ωB97X-D3(BJ) run on gaseous Mo(acac)3⁻, triplet, anion of: tris(acetylacetonato)molybdenum finished: Mo Hirshfeld charge = 0.64 e, least positive Hirshfeld charge on one acetylacetonato ligand = -0.85 e, most positive Hirshfeld charge on one acetylacetonato ligand = -0.40 e, spin population (Hirshfeld) of the molybdenum atom = 2.27, lowest Hirshfeld spin population on one acetylacetonato ligand = -0.57, highest Hirshfeld spin population on one acetylacetonato ligand = 0.15
ωB97X-D3(BJ) run on gaseous MoCl5(hmds), name: (bis(trimethylsilyl)amido)pentachloromolybdenum finished: Mo Hirshfeld charge = 0.73 e, least positive chlorine partial atomic charge (Hirshfeld) = -0.18 e, highest net charge on an individual chlorine atom from Hirshfeld population analysis = -0.15 e, Hirshfeld charge on the bis(trimethylsilyl)amido ligand = 0.11 e